optB88-vdW gives hexagonal TiGe (P6₃mc, hexagonal) (fixed SnGe cell) a calculated minimum direct band gap of 0.596 eV.